DD-PBE0 on HSE06 geometries gives germanium on the zirconium site paired with germanium on the zirconium site in monoclinic zirconia (charge +1, spin 1/2, about Ci symmetry, nucleus: Ge with 5 O at 1.82 to 1.96 Å, part of the defect, 1.85 Å from the atom with the most spin, mean of 2 alike) a site spin magnetisation (Voronoi-cell integration) of -0.009 electrons. hybrid DFT (HSE06) predicts that Br on O's site in monoclinic HfO2 (space group P21/c) (charge +2, spin 1/2, on the O site with 3 Hf at a mean 2.08 Å, about C1 symmetry, nucleus: Hf with 7 O at 2.04 to 2.30 Å, 2.12 Å from the atom with the most spin) (remark: this charge is never the stable one) has a site spin magnetisation (Voronoi-cell integration) of -0.008 electrons, a p contribution to the site's PAW-sphere spin magnetisation of -0.001 electrons and an atomic d spin population ρd (PAW sphere) of -0.008 electrons. r2SCAN on HSE06 geometries gives arsenic on the gallium site paired with a vacant gallium site in zinc blende gallium arsenide (charge 0, spin 1/2, about C1 symmetry, nucleus: Ga with 4 As at 2.43 to 2.52 Å, 2.43 Å from the atom with the most spin) (remark: probably depends on the cell's size) a site spin magnetisation (Voronoi-cell integration) of 0.014 electrons. hybrid DFT (HSE06) gives magnesium on the gallium site paired with a vacant phosphorus site in cubic gallium phosphide (charge +1, spin 1/2, about C3v symmetry, nucleus: Ga with 4 P at 2.36 to 2.39 Å, 3.66 Å from the atom with the most spin, mean of 6 alike) (remark: this charge is never the stable one) a site spin magnetisation (Voronoi-cell integration) of 0.007 electrons, an atomic s spin population ρs (PAW sphere) of 0.002 electrons, a p contribution to the site's PAW-sphere spin magnetisation of 0.004 electrons and an atomic d spin population ρd (PAW sphere) of 0.001 electrons. r2SCAN on HSE06 geometries predicts that W on In's site next to a vacancy of Ga in InGaZnO4 (space group P2/m) (Ga and Zn ordered in rows, charge -1, spin 1/2, on the In site with 6 O at a mean 2.19 Å, about C1 symmetry, nucleus: Ga with 5 O at 1.79 to 2.14 Å, 3.62 Å from the atom with the most spin) (remark: sensitive to the k-mesh) has a site spin magnetisation (Voronoi-cell integration) of 0.004 electrons. r2SCAN on HSE06 geometries predicts that P on Si's site next to Ti on Hf's site in HfSiO4 (space group I41/amd) (charge -2, spin 1/2, about C1 symmetry, nucleus: P with 3 O at 1.56 to 1.59 Å and 1 Si at 2.30 Å, part of the defect, 2.95 Å from the atom with the most spin) has a site spin magnetisation (Voronoi-cell integration) of 0.001 electrons. r2SCAN on HSE06 geometries gives chlorine on the carbon site paired with vanadium on the silicon site in 4H-silicon carbide (space group P6_3mc) (4H polytype, charge -1, spin 3/2, on the hexagonal site of C and the hexagonal site of Si, about Cs symmetry, nucleus: C with 4 Si at 1.87 to 1.89 Å, 3.3 Å from the atom with the most spin) a site spin magnetisation (Voronoi-cell integration) of 0.032 electrons. r2SCAN on HSE06 geometries predicts that Ag on Ga's site in beta-Ga2O3 (space group C2/m) (charge +1, spin 1/2, on the Ga site with 6 O at a mean 2.00 Å, about C1 symmetry, nucleus: Ag with 6 O at 1.98 to 2.22 Å, part of the defect, 2.15 Å from the atom with the most spin) has a site spin magnetisation (Voronoi-cell integration) of 0.316 electrons. PBEsol on HSE06 geometries predicts that rhenium on the aluminum site in corundum (alumina) (charge -1, spin 1/2, about C1 symmetry, nucleus: Re with 6 O at 2.08 to 2.13 Å, part of the defect and with the most spin) has a site spin magnetisation (Voronoi-cell integration) of 0.741 electrons. hybrid DFT (HSE06) predicts that cadmium on the gallium site paired with magnesium on the gallium site in wurtzite gallium nitride (space group P6_3mc) (charge -1, spin 1/2, about Cs symmetry, nucleus: Cd with 4 N at 2.14 to 2.25 Å, part of the defect, 2.25 Å from the atom with the most spin) has a site spin magnetisation (Voronoi-cell integration) of 0.047 electrons, an atomic s spin population ρs (PAW sphere) of -0.014 electrons, a p contribution to the site's PAW-sphere spin magnetisation of 0.029 electrons, an atomic d spin population ρd (PAW sphere) of 0.040 electrons and a f-electron spin density integrated over the atomic PAW sphere of 0.003 electrons. hybrid DFT (HSE06) predicts that fluorine on the oxygen site paired with zirconium on the lanthanum site in hexagonal lanthanum oxide (space group P-3m1) (charge +1, spin 1/2, on the O site with 6 La at a mean 2.73 Å, about C1 symmetry, nucleus: F with 5 La at 2.62 to 2.92 Å and 2 O at 2.95 to 3.00 Å, part of the defect, 3.32 Å from the atom with the most spin) has a site spin magnetisation (Voronoi-cell integration) of 0.004 electrons and a p contribution to the site's PAW-sphere spin magnetisation of 0.001 electrons. r2SCAN on HSE06 geometries predicts that chromium on a lattice site in diamond-cubic germanium (space group Fd-3m) (at the measured lattice, charge 0, spin 1, about Td symmetry, nucleus: Ge with 3 Ge at 2.45 Å and 1 Cr at 2.48 Å, 2.48 Å from the atom with the most spin, mean of 4 alike) (remark: may be spin-contaminated) has a site spin magnetisation (Voronoi-cell integration) of -0.145 electrons. r2SCAN on HSE06 geometries gives fluorine on the oxygen site paired with zirconium on the silicon site in α-quartz silica (space group P3_221) (charge 0, spin 1/2, about C1 symmetry, nucleus: Si with 4 O at 1.61 to 1.62 Å, 4.83 Å from the atom with the most spin) (remark: this charge is never the stable one) a site spin magnetisation (Voronoi-cell integration) of 0.010 electrons. hybrid DFT (HSE06) predicts that an interstitial cobalt atom in diamond cubic silicon (space group Fd-3m) (charge 0, spin 1/2, about D3d symmetry, nucleus: Si with 4 Si at 2.36 Å, 5.88 Å from the atom with the most spin, mean of 2 alike) (remark: not HSE06's ground state) has a site spin magnetisation (Voronoi-cell integration) of 0.002 electrons and a p contribution to the site's PAW-sphere spin magnetisation of 0.001 electrons. DD-PBE0 on HSE06 geometries gives phosphorus on the germanium site paired with antimony on the silicon site in zinc blende Si0.5Ge0.5 (space group F-43m) (an ordered alloy, charge +1, spin 1/2, about C3v symmetry, nucleus: Ge with 3 Si at 2.38 to 2.39 Å and 1 Sb at 2.61 Å, 4.43 Å from the atom with the most spin, mean of 3 alike) a site spin magnetisation (Voronoi-cell integration) of 0.043 electrons. r2SCAN on HSE06 geometries predicts that nitrogen on the phosphorus site paired with oxygen on the phosphorus site in zinc blende indium phosphide (charge 0, spin 1/2, about Cs symmetry, nucleus: In with 1 N at 2.25 Å and 2 P at 2.63 Å, with the most spin) has a site spin magnetisation (Voronoi-cell integration) of 0.315 electrons. hybrid DFT (HSE06) gives fluorine on the oxygen site paired with strontium on the hafnium site in ordered Hf0.5Zr0.5O2 (space group Pc) (polar orthorhombic phase, Hf and Zr in alternate (001) planes, charge 0, spin 1/2, on the O site with 2 Hf and 1 Zr at a mean 2.11 Å, about C1 symmetry, nucleus: Hf with 7 O at 2.09 to 2.19 Å, 2.12 Å from the atom with the most spin) (remark: this charge is never the stable one; the defect's images may have set the spin's place) a site spin magnetisation (Voronoi-cell integration) of -0.006 electrons, a p contribution to the site's PAW-sphere spin magnetisation of -0.001 electrons and an atomic d spin population ρd (PAW sphere) of -0.006 electrons. PBEsol on HSE06 geometries predicts that Ge on Al's site next to Hf on Al's site in wurtzite AlN (space group P63mc) (charge +1, spin 1/2, about C1 symmetry, nucleus: Hf with 4 N at 2.02 to 2.08 Å, part of the defect, 2.89 Å from the atom with the most spin) (remark: this charge is never the stable one) has a site spin magnetisation (Voronoi-cell integration) of 0.167 electrons. r2SCAN on HSE06 geometries predicts that boron on a lattice site paired with magnesium on a lattice site in diamond (carbon) (charge +1, spin 1, about C3v symmetry, nucleus: C with 4 C at 1.53 to 1.55 Å, 2.34 Å from the atom with the most spin, mean of 3 alike) has a site spin magnetisation (Voronoi-cell integration) of 0.036 electrons. PBEsol on HSE06 geometries predicts that Hg on Si's site in beta-Si3N4 (space group P63/m) (charge +1, spin 3/2, about C1 symmetry, nucleus: Si with 4 N at 1.71 to 1.74 Å, 1.74 Å from the atom with the most spin, the higher in isotropic coupling's size of 2 such) (remark: the ground state is unsure) has a site spin magnetisation (Voronoi-cell integration) of 0.004 electrons. hybrid DFT (HSE06) predicts that iron on the yttrium site in cubic yttrium oxide (space group Ia-3) (charge +1, spin 2, on the Y site with 6 O at a mean 2.28 Å, about Ci symmetry, nucleus: Fe with 6 O at 1.94 to 2.26 Å, part of the defect and with the most spin) has a site spin magnetisation (Voronoi-cell integration) of 3.764 electrons, an atomic s spin population ρs (PAW sphere) of 0.027 electrons, a p contribution to the site's PAW-sphere spin magnetisation of 0.025 electrons and an atomic d spin population ρd (PAW sphere) of 3.677 electrons.